Simulation summary

With PET-OMat-S (machine-learned potential), we obtain for the (100) surface of Ag2SnTe3 (Cmc21) (13.5 Å film) a surface energy σ of 0.12 J m-2. Calculations on a (010) slab of BiAs3Se6 (P2_1/m) (7.7 Å film) with HSE06 yield a computed lowest direct band-gap energy E_dir of 1.257 eV. With r2SCAN, we obtain for Cr3PdN (R-3m) (remark: not the ground state; doubtful) a density of states N(E) averaged over approximately E_F ± 0.4 eV of 1.216 states/eV per atom. Calculations on a (110) slab of CuMoZr2 (about 7 Å thick, with Au for the outermost Cu) with vdW-DF3-opt2 yield a density of states N(E) averaged over approximately E_F ± 0.2 eV of 1.074 states/eV per atom. Calculations on Zn3Cd2Mg3Se8 (Pm) with N12 yield a computed max. energy gap near E_F of 1.333 eV and a computed HOMO-LUMO energy gap ΔE_HL of 1.333 eV. With r2SCAN, we obtain for Zr substituting for Ag in AgGaTe2 (I-42d) (1 in 8) (remark: doubtful: the moment doesn't fit the electron count, so bands are partly filled on this k-mesh) a net spin magnetization integrated over the cell of 1.815 μB and a maximum spin magnetic moment on a single atom of 0.949 μB. With HSE12s, we obtain for a (110) slab of C49 TiSi2 (Cmcm) (10.2 Å film) (remark: doubtful: it includes the strain energy of another functional's geometry) a surface energy σ of 2.08 J m-2. With LAK, we obtain for IrMgSrO6 (P312) a density of states N(E) averaged over approximately E_F ± 0.4 eV of 0.536 states/eV per atom.